First-principles data

gas-phase reaction BEt → B + Et by r2SCAN-D4//PBE0-D3(BJ) (remark: not checked against measurements) -> bond dissociation energy at 298 K (as an enthalpy) 344.6 kJ mol⁻¹
the gas-phase reaction GaMe3(C2H4) → GaMe3 + C2H4 by r2SCAN-D4//PBE0-D3(BJ) (remark: this method missed its lab check; a ligand is only loosely held) -> bond dissociation energy at 298 K (as an enthalpy) 25.2 kJ mol⁻¹
the gas-phase reaction SiF4(py) → SiF4 + pyridine, py: pyridine by CCSD(T)//PBE0-D3(BJ) (remark: not checked against measurements) -> bond dissociation energy at 298 K (as an enthalpy) 32.9 kJ mol⁻¹
the gas-phase reaction Sc(iPr-amd)3 → Sc(iPr-amd)2 + iPr-amd, iPr-amd: N,N'-diisopropylacetamidinato by ωB97M-V//PBE0-D3(BJ) (remark: not checked against measurements) -> bond dissociation energy at 298 K (as an enthalpy) 481.0 kJ mol⁻¹, Gibbs free energy of reaction at 298 K and 1 bar 408 kJ mol⁻¹, Gibbs free energy of reaction at 500 K and 1 bar 357 kJ mol⁻¹, Gibbs free energy of reaction at 700 K and 1 bar 306 kJ mol⁻¹